First-principles data

According to transition-state theory on HSE06-D3(BJ)//r²SCAN+rVV10, the reaction [C5H7O2]* + HfCp(NMe2)3 → NMe2* + [C5H7O2]Hf(C5H5)(NMe2)2* (HfCp(NMe2)3 = (cyclopentadienyl)tris(dimethylamido)hafnium) at a full inhibitor layer of acetylacetone (enol) (bound by Hacac + OH* → C5H7O2* + H2O; 3.3 per nm²) on OH-terminated amorphous HfO2 (6.7 OH nm⁻²) (1.19 nm² surface unit cell, gas-phase pressure of 10 Pa) (remark: not checked against measurements; a higher saddle may lie on the way; from a constrained structure, not a true saddle; one patch of a glass that a learned potential made; with estimated vibrations) has an Arrhenius activation energy of the reaction from the adsorbed state at 250 °C of 2.33 eV, a log10 of the forward rate constant from the adsorbed state (s⁻¹) at 250 °C of -14.4, a log10 of the backward rate constant (s⁻¹) at 250 °C of 1.8 and a log10(forward TOF / s⁻¹) at 250 °C, without the back reaction of -23.0.

At the transition-state theory on r²SCAN+rVV10 level, the reaction N-H* + HfCp(NMe2)3 → N-Hf(C5H5)(NMe2)2* + HNMe2 (HfCp(NMe2)3 = (cyclopentadienyl)tris(dimethylamido)hafnium) at a full inhibitor layer of trichloro(propyl)silane (bound by Si(nPr)Cl3 + H* → SiC3H7Cl2* + HCl; 2.6 per nm²), less one molecule per cell, on amorphous Si3N4 surface with 4.3 NH2 nm⁻² and 4.3 NH nm⁻² (1.16 nm² surface unit cell, gas-phase pressure of 10 Pa) (remark: not checked against measurements; its edge-sharing tetrahedra may be unusually reactive; one patch of a glass that a learned potential made; the slab has a lower form; with estimated vibrations) shows an Arrhenius activation energy of the reaction from the adsorbed state at 250 °C of 1.77 eV, a log10 of the pre-exponential factor for the reaction from the adsorbed state in s⁻¹ at 250 °C of 8.4, a log10 of the forward rate constant from the adsorbed state (s⁻¹) at 250 °C of -8.7, a log10 of the backward rate constant (s⁻¹) at 250 °C of 10.3 and a lg of the reactive collision probability at the surface at 250 °C of -22.0.

At the transition-state theory on optB88-vdW//r²SCAN+rVV10 level, the reaction [C4H9O3P]H* + Ru(EtCp)2 → [C4H9O3P]Ru(EtCp)* + EtCpH (Ru(EtCp)2 = bis(ethylcyclopentadienyl)ruthenium) at a full inhibitor layer of butylphosphonic acid (bound by BuPO3H2 + OH* → PC4H10O3* + H2O; 5.4 per nm²) on OH-terminated amorphous Al2O3 (7.2 OH nm⁻²) (1.11 nm² surface unit cell, gas-phase pressure of 10 Pa) (remark: not checked against measurements; an unconfirmed saddle; one patch of a glass that a learned potential made; the reference layer relaxed to a lower form; the slab has a lower form; with estimated vibrations) shows an Arrhenius activation energy of the reaction from the adsorbed state at 250 °C of 3.31 eV, a log10 of the forward rate constant from the adsorbed state (s⁻¹) at 250 °C of -20.0, a log10 of the backward rate constant (s⁻¹) at 250 °C of 7.6 and a lg of the reactive collision probability at the surface at 250 °C of -29.8.

At the transition-state theory on ωB97M-V//r²SCAN+rVV10 level, the reaction O-H* + HfCl4 → O-HfCl3* + HCl on Si(100)-2×1 fully covered by H–Si–Si–OH dimers with the same orientation along the row (1.18 nm² surface unit cell, gas-phase pressure of 10 Pa) (remark: r2SCAN+rVV10 missed its lab check on sticking probabilities) shows an Arrhenius activation energy of the reaction from the adsorbed state at 250 °C of 0.70 eV, a log10 of the forward rate constant from the adsorbed state (s⁻¹) at 250 °C of 5.8, a log10 of the backward rate constant (s⁻¹) at 250 °C of 11.2 and a lg of the reactive collision probability at the surface at 250 °C of 0.0.

According to transition-state theory on optB88-vdW//r²SCAN+rVV10, the reaction O-H* + Ru(acac)2(CO)2 → O-Ru(acac)(CO)2* + Hacac (Ru(acac)2(CO)2 = bis(acetylacetonato)dicarbonylruthenium) at a full inhibitor layer of (dimethylamino)trimethylsilane (bound by SiMe3(NMe2) + H* → SiC3H9* + C2H7N; 2.8 per nm²), less one molecule per cell, on amorphous SiO2 with 4.1 OH per nm² (1.45 nm² cell, gas at 10 Pa) (remark: not checked against measurements; crowded by its periodic images; from a constrained structure, not a true saddle; one patch of a glass that a learned potential made; the slab has a lower form; the top may be a constrained point on the way into the layer; with estimated vibrations) has an Arrhenius activation energy of the reaction from the adsorbed state at 250 °C of 1.46 eV and a log10 of the forward rate constant from the adsorbed state (s⁻¹) at 250 °C of -3.0.

According to transition-state theory on optB88-vdW//r²SCAN+rVV10, the reaction CF3C2H4SH → C3H4F3S* + H* (by S-H scission) on clean (111) surface of copper (0.88 nm² surface unit cell, gas-phase pressure of 10 Pa) (remark: r2SCAN+rVV10 missed its lab check on sticking probabilities) has an Arrhenius activation energy of the reaction from the adsorbed state at 250 °C of 0.41 eV, a log10 of the forward rate constant from the adsorbed state (s⁻¹) at 250 °C of 9.0, a log10 of the backward rate constant (s⁻¹) at 250 °C of 4.1 and a lg of the reactive collision probability at the surface at 250 °C of -1.4.

According to transition-state theory on r²SCAN+rVV10, the reaction [CH3S]* + Ru(tmm)(CO)3 → [CH3S]Ru(tmm)(CO)2* + CO (Ru(tmm)(CO)3 = tricarbonyl(trimethylenemethane)ruthenium) at a full inhibitor layer of methanethiol (bound by MeSH → CH3S* + ½ H2; 6.2 per nm²), less one molecule per cell, on pristine TiN(100) (1.78 nm² surface unit cell, gas-phase pressure of 10 Pa) (remark: not checked against measurements; an unconfirmed saddle; with estimated vibrations) has an Arrhenius activation energy of the reaction from the adsorbed state at 250 °C of 1.77 eV, a log10 of the pre-exponential factor for the reaction from the adsorbed state in s⁻¹ at 250 °C of 11.3, a log10 of the forward rate constant from the adsorbed state (s⁻¹) at 250 °C of -5.8, a log10 of the backward rate constant (s⁻¹) at 250 °C of 11.1 and a lg of the reactive collision probability at the surface at 250 °C of -21.0.

At the transition-state theory on optB88-vdW//r²SCAN+rVV10 level, the reaction Ru(tmm)(CO)3 → C7H5O3Ru* + H* (by C-H scission; Ru(tmm)(CO)3 = tricarbonyl(trimethylenemethane)ruthenium) at a full inhibitor layer of aniline (bound by aniline → C6H6N* + ½ H2; 2.0 per nm²), less one molecule per cell, on clean (110) surface of tungsten (1.48 nm² surface unit cell, gas-phase pressure of 10 Pa) (remark: not checked against measurements; with estimated vibrations) shows an Arrhenius activation energy of the reaction from the adsorbed state at 250 °C of 0.39 eV, a log10 of the forward rate constant from the adsorbed state (s⁻¹) at 250 °C of 9.3, a log10 of the backward rate constant (s⁻¹) at 250 °C of 4.0 and a lg of the reactive collision probability at the surface at 250 °C of 0.0.

According to transition-state theory on HSE06-D3(BJ)//r²SCAN+rVV10, the reaction C3H9OSi* + H2 → C3H10OSi + H* at a full inhibitor layer of (dimethylamino)trimethylsilane (bound by SiMe3(NMe2) + H* → SiC3H9* + C2H7N; 3.0 per nm²) on hydroxylated m-ZrO2(-111) with 4.5 × 10¹⁴ bridging OH/cm² (1.33 nm² surface unit cell, gas-phase pressure of 10 Pa) (remark: r2SCAN+rVV10 missed its lab check on layers' densities and losses; a higher saddle may lie on the way; a lower path may exist) has an Arrhenius activation energy of the reaction from the adsorbed state at 250 °C of 1.12 eV, a log10 of the forward rate constant from the adsorbed state (s⁻¹) at 250 °C of -2.1, a log10 of the backward rate constant (s⁻¹) at 250 °C of 11.4 and a lg of the reactive collision probability at the surface at 250 °C of -17.8.

According to transition-state theory on rev-vdW-DF2//r²SCAN+rVV10, the reaction [C4H9O3P]H* + MoCl5 → [C4H9O3P]MoCl4* + HCl at a full inhibitor layer of butylphosphonic acid (bound by BuPO3H2 + OH* → PC4H10O3* + H2O; 3.4 per nm²), less one molecule per cell, on OH-terminated amorphous TiO2 (4.1 OH nm⁻²) (1.46 nm² surface unit cell, gas-phase pressure of 10 Pa) (remark: not checked against measurements; from a constrained structure, not a true saddle; one patch of a glass that a learned potential made; the products lie above the transition state; the reference layer relaxed to a lower form; with estimated vibrations) has an Arrhenius activation energy of the reaction from the adsorbed state at 400 °C of 0.52 eV, a log10 of the forward rate constant from the adsorbed state (s⁻¹) at 400 °C of 9.3 and a lg of the reactive collision probability at the surface at 400 °C of -1.9.

At the transition-state theory on r²SCAN+rVV10 level, the reaction aniline → NHPh* + H* (by N-H scission) on clean (0001) surface of ruthenium (1.01 nm² surface unit cell, gas-phase pressure of 10 Pa) (remark: this method missed its lab check on sticking probabilities; with estimated vibrations) shows an Arrhenius activation energy of the reaction from the adsorbed state at 250 °C of 0.76 eV, a log10 of the pre-exponential factor for the reaction from the adsorbed state in s⁻¹ at 250 °C of 13.3, a log10 of the forward rate constant from the adsorbed state (s⁻¹) at 250 °C of 5.9, a log10 of the backward rate constant (s⁻¹) at 250 °C of 4.9 and a lg of the reactive collision probability at the surface at 250 °C of 0.0.

According to transition-state theory on r²SCAN+rVV10, the reaction Mo(cht)(CO)3 → Mo(cht)(CO)2* + CO* (Mo(cht)(CO)3 = tricarbonyl(cycloheptatriene)molybdenum) at a full inhibitor layer of 3-hexyne (bound by hexyne → C6H9* + ½ H2; 3.3 per nm²) on bare Mo(110) (1.54 nm² cell, gas at 10 Pa) (remark: not checked against measurements; a spectator ligand has slipped on or left its metal; an unconfirmed saddle; with estimated vibrations) has an Arrhenius activation energy of the reaction from the adsorbed state at 250 °C of 2.02 eV, a log10 of the pre-exponential factor for the reaction from the adsorbed state in s⁻¹ at 250 °C of 9.7, a log10 of the forward rate constant from the adsorbed state (s⁻¹) at 250 °C of -9.7, a log10 of the backward rate constant (s⁻¹) at 250 °C of -6.1 and a lg of the reactive collision probability at the surface at 250 °C of -22.1.